DFT results

| crystal | system | functional | remark | ΔEB(In 3d) with respect to the pristine-film In average [eV] |
|---|---|---|---|---|
| amorphous InGaZnO4 | In atom (with a share of the trapped electrons; neighbours O at 2.19, 2.33, 2.37 and 2.40 Å; nearest metal Zn at 2.68 Å; 2.04 Å from the defect) at an O vacancy holding one H (charge -1; as H on metal; the missing O was bonded to 1 In, 1 Ga and 2 Zn; nearest metals Ga at 2.0 Å, In at 2.1 Å, Zn at 2.3 Å, Zn at 2.4 Å and In at 3.6 Å) | LAK ΔSCF on r²SCAN geometries | not checked against measurements; a learned potential made the glass; it may ionize in a larger cell; metals trap two of the electrons, and in HSE06 such forms are almost never as stable as charge +1; without the cell's charged background, about 0.2 eV higher per unit of positive charge | -0.37 |